Simulation summary

1. Si-I, point defect Pt_Si, charge +1, spin 1/2, about C3v symmetry, nucleus: Si with 4 Si at 2.36 Å, 9.81 Å from the atom with the most spin, mean of 3 alike: r2SCAN on HSE06 geometries (remark: rough, as it's sensitive to the k-mesh; the isotropic part lacks core polarization) isotropic ²⁹Si hyperfine coupling a -4.00 MHz, axial ²⁹Si hyperfine coupling b (A∥ = a + 2b) -1.23 MHz